{"formula": "one hafnium atom on an unsupported 1T-phase SnS2 monolayer with one sulfur vacancy on the upper side", "xc": "RPBE on r2SCAN+rVV10 geometries", "remark": "the same calculation in r2SCAN+rVV10 missed its lab check; a lower state that displaces an atom of the sheet isn't counted", "energy of the most strongly bound site measured from the adatom state on the pristine sheet [eV]": -2.25}
{"formula": "one Cl guest atom on a free-standing graphene sheet with a one-ring, six-atom pore whose 6 pore-edge carbons each hold one H", "xc": "HSE06-D3(BJ) on r2SCAN+rVV10 geometries", "remark": "barely checked against measurements", "deepest-site energy with respect to the adsorbed atom on the undefected layer [eV]": -0.76}